Calculated properties

CaYIr2Rh2 (space group Imm2) | LDA | V/N 17 Å³/atom
Zn3Si (space group P63/mmc) | HSE12s | minimum optical phonon frequency ω_min at the Γ point (imaginary modes negative) -49.41 cm-1